{"compound": "rhombohedral ZnPt₃O₇", "space_group": "R3̄, rhombohedral", "system": "element: Zn", "method": "r2SCAN", "Vzz(Zn) [10²¹ V/m²]": 2.30, "field-gradient asymmetry (Vxx − Vyy)/Vzz at the Zn nucleus": 0.00, "CQ(⁶⁷Zn) [MHz]": 6.78, "highest ⁶⁷Zn NQR frequency [MHz]": 2.03}